Simulation summary

| crystal | symmetry | case | functional | spin density integrated over the atom's Voronoi cell [electrons] |
|---|---|---|---|---|
| diamond cubic Si | Fd-3m | B on Si's site next to In on Si's site, charge -1, spin 1/2, about C3v symmetry, nucleus: Si with 4 Si at 2.36 Å, 6.33 Å from the atom with the most spin, mean of 3 alike | PBEsol on HSE06 geometries | 0.009 |